{"formula": "Sn3ZnO4", "sg": "No. 25", "case": "ordered Pmm2 structure with 45% unlike-atom pairs", "xc": "PBE+D3(BJ)", "relative energy taking the Pmm2 atomic ordering with 35% unlike-species pairs as zero [meV/atom]": -0.001}